Computed values

Within r2SCAN+rVV10, the band of the rock of NH2 bonded to Si (2 modes per cell) at the reacting site after the step N-H* + HfCl4 → N-HfCl3* + HCl on NH₂/H-terminated Si(100)-(2×1) (one of each per dimer, all NH₂ on the same side of the dimer row) (1.2 nm² cell) (remark: not checked against measurements; this method's intensities are noisy on Si and Ge, and weak ones by twofold or more; the product may have lower forms) is found to have an infrared intensity (per cell, field normal to the surface) of 6.2 km/mol.

The band of the Si-O stretch of O bonded to Hf and Si (mixed with the Hf-O stretch of O bonded to Hf and Si; one mode per cell) at the reacting site before the step O-HfCl3* + NH3 → O-HfCl2(NH2)* + HCl (earlier: HfCl4 binds at O-H and loses Cl as HCl) on low-cristobalite SiO₂(101) (single-silanol coverage: 4.9 nm⁻²) (1.6 nm² cell) was studied in r2SCAN+rVV10 (remark: not checked against measurements), where its infrared intensity (per cell, field normal to the surface) equals 340 km/mol.

The band of the antisymmetric C-H stretch of CH3 bonded to N (the 2nd highest in wavenumber of 3 such; one mode per cell) at the reacting site after the step N-H* + HfCp(NMe2)3 → N-Hf(C5H5)(NMe2)2* + HNMe2 on β-Si3N4(0001) with 6.0 NH2 and 6.0 NH per nm² (1.5 nm² cell) was studied in GGA-PBEsol (remark: not checked against measurements; the product may have lower forms; rough, from few k-points), where its infrared intensity (per cell, summed over both in-plane directions) equals 29 km/mol.

Within rev-vdW-DF2, the band of the O-H stretch of hydrogen-bonded OH bonded to Ga (one mode per cell) on GaN(0001) with a full mixed monolayer on the first-layer Ga atoms (75% OH, 25% H₂O) (1.0 nm² cell) (remark: not checked against measurements; the slab has an unscreened polarization field) is found to have an infrared intensity (per cell, field normal to the surface) of 4.3 km/mol.

Within r2SCAN+rVV10, the band of the rock of CH2 bonded to C and N (mixed with the rock of CH3 bonded to C; the lower in wavenumber of 2 such; 2 modes per cell) at the reacting site after the step O-H* + Hf(NEtMe)4 → O-Hf(NEtMe)3* + HNEtMe on OH/H-terminated Ge(100)-(2×1) (one of each per dimer, all OH on the same side of the dimer row) (1.3 nm² cell) (remark: not checked against measurements; this method's intensities are noisy on Si and Ge, and weak ones by twofold or more; the product may have lower forms) is found to have an infrared intensity (per cell, field normal to the surface) of 2.5 km/mol.

Within GGA-PBEsol, the band of the antisymmetric Si-C stretch of CH3 bonded to Si (mixed with the rock of CH3 bonded to Si; one mode per cell) at the reacting site after the step O-H* + SiMe3(NMe2) → O-SiMe3* + HNMe2 on hydroxylated monoclinic HfO2(001), with 7.6 bridging OH per nm² (1.1 nm² cell) (remark: not checked against measurements; the product may have lower forms) is found to have an infrared intensity (per cell, field normal to the surface) of 0.0 km/mol.

The band of the bend of CH bonded to two C and Ru (mixed with the skeletal bend at CH bonded to two C and Ru; the 5th highest in wavenumber of 7 such; one mode per cell) at the reacting site after the step aniline → NHPh* + H* (aniline dissociates at a bond to H) on pristine Ru(0001) slab (1.0 nm² cell) was studied in GGA-PBEsol (remark: not checked against measurements; the product may have lower forms), where its infrared intensity (per cell, field normal to the surface) equals 0.1 km/mol.

Within GGA-PBEsol, the band of the bend of OH bonded to two Al and Mo (mixed with the bend of OH bonded to two Al; the 4th highest in wavenumber of 4 such; one mode per cell) at the reacting site after the step O-H* + MoOCl4 → O-MoOCl3* + HCl on (0001)-oriented α-Al₂O₃ with a hydroxylated surface (15.3 bridging OH sites/nm²) (1.4 nm² cell) (remark: not checked against measurements; the product may have lower forms; less sure, as it couples to atoms that were held) is found to have an infrared intensity (per cell, field normal to the surface) of 14 km/mol.